## homogeneous gas reaction in which TiF$_4$ and SiH(CH$_3$)$_3$ swap ligands to yield TiHF$_3$ and SiF(CH$_3$)$_3$
ωB97M-V//ωB97X-D3(BJ) results
κ$_{Eckart}$ (highest TS, 100 °C): 1
κ$_{Eckart}$ (highest TS, 200 °C): 1
κ$_{Eckart}$ (highest TS, 300 °C): 1
κ$_{Eckart}$ (highest TS, 400 °C): 1